Within ωB97M-V/C-PCM//B3LYP-D4, the aqueous cleavage of the Si-Cl bond of SiH2(SiH3)-Cl (a cluster model of silicon after a halogen's etch) by OH⁻ (3 further explicit waters, etchant at 1 mol/L, direct path with no adduct) (remark: this method missed its lab check; the change with temperature is unreliable; rough, as its top isn't a saddle) is found to have a log10 of the reaction rate per bond in 1/s from the Eyring equation at 80 °C with 1 M etchant of 6.7.